At the r2SCAN level, a (11-20)-oriented LuAgS2 surface (P3m1, No. 156) shows a surface energy of 0.69 J/m².
According to r2SCAN, YSeS (P2_1/c, No. 14) has an energy of formation of -1.90 eV per atom.
According to r2SCAN, a (411)-oriented Al8Ge surface (I4/mmm, No. 139) has a work function of 4.21 eV.
According to r2SCAN+rVV10, a (010)-oriented LiRh4In5 surface (Cmmm, No. 65) has a surface energy of 1.24 J/m².
According to r2SCAN, a neutral O vacancy in PbTi15O32 (P-4m2) (O-rich) has a defect formation energy of 1.68 eV.
According to r2SCAN+rVV10, a (100)-oriented As15Te2S16Br15 surface (P1, No. 1) has a surface energy of 0.22 J/m².
According to r2SCAN+rVV10, NaC4Bi2Se (P2/m, No. 10) has a mean surface energy of the equilibrium shape of 0.37 J/m², a share of the equilibrium shape on its main form of face of 81 %, a flatness of the equilibrium shape of 7.73, an elongation of the equilibrium shape of 1.07 and a sphericity of the equilibrium shape of 0.49.
At the HSE06 level, Sr2As7I (P2_1/m, No. 11) shows a calculated band gap of 1.48 eV.
At the HSE06 level, MgBeSi2As4 (I-4) shows a net moment of 0.00 μB per atom.
At the r2SCAN level, Ca2Fe9Al8 (R-3m) shows a volume of 14.8 Å³ per atom.
According to r2SCAN, a (401)-oriented ordered In2Se2.5S0.5 surface (C2/m, No. 12) has a surface energy of 0.21 J/m².
According to r2SCAN+rVV10, CdInBr3 (Cmcm, No. 63) has a volume of 29.6 Å³ per atom.
At the r2SCAN level, a (100)-oriented Pt8Ge surface (I4/mmm, No. 139) shows a work function of 5.28 eV.
According to optB88-vdW, CdInI3 (Pmma, No. 51) has a net moment of 0.00 μB per atom.
At the GW (G₀W₀@r2SCAN) level, Rb3Nd3SeS5 (P6_3, No. 173) (start: r²SCAN) (remark: 4f levels left out) shows a calculated band gap of 4.02 eV.
According to HSE06, NbOsSb (F-43m, No. 216) has a calculated least direct gap of 2.25 eV and a calculated band gap with spin-orbit coupling of 0.89 eV.